bismuth pyrotitanate in P3_1, trigonal (gap: own, wavelength: 589, thickness: 500) was studied in r2SCAN, where its calculated offset of the absorption edge above E_g equals 0.00 eV, its optical constant n at 589 nm equals 2.56 and its birefringence value (Δn) at λ = 589 nm equals 0.002. Within an independent-particle absorption spectrum (r²SCAN, shifted to HSE06's gap), Li2Nb6O24TiTl12 in C2/m, monoclinic is found to have a calculated offset of the absorption edge above E_g of 0.30 eV, a birefringence value (Δn) at λ = 589 nm of 0.080 and an optical constant n at 589 nm of 2.21. O44Sn23 in C2/m, monoclinic was studied in an independent-particle absorption spectrum (r²SCAN, shifted to G0W0's gap), where its calculated offset of the absorption edge above E_g equals 1.87 eV, its birefringence value (Δn) at λ = 589 nm equals 0.127 and its optical constant n at 589 nm equals 2.02. Experimentally, CsH (Fm-3m) has a refractive index of 1.28 (at 589 nm). Within an independent-particle absorption spectrum (r²SCAN, shifted to HSE06's gap), rock salt cesium hydride is found to have a calculated offset of the absorption edge above E_g of 0.00 eV, a birefringence value (Δn) at λ = 589 nm of 0.000 and an optical constant n at 589 nm of 1.74.